CdHgZn2S4 (Cm), at 6 GPa / HSE06 / distance from mercury to the furthest atom in its first coordination sphere 2.494 Å / volumetric change -7.442 %
Cd2HgZnSe3S (Pmm2, no. 25), -2.4% biaxial strain in the (001) plane / HSE06 / distance from mercury to the furthest atom in its first coordination sphere 2.655 Å / lattice strain perpendicular to the (001) planes 3.131 %
Cd2HgS2Te (Imm2, no. 44), +1.5% biaxial strain in the (010) plane / HSE06 / distance from mercury to the furthest atom in its first coordination sphere 2.807 Å / lattice strain perpendicular to the (010) planes -1.332 %
HgPtCl6 (C2/m), -3% uniaxial strain along [001] / HSE06+D3 / distance from mercury to the furthest atom in its first coordination sphere 2.874 Å / ⟨ε⊥⟩ 0.924 %
CuHg2InTe4 (Cm), +1.2% biaxial strain in the (010) plane / r²SCAN / distance from mercury to the furthest atom in its first coordination sphere 2.905 Å / lattice strain perpendicular to the (010) planes -1.027 %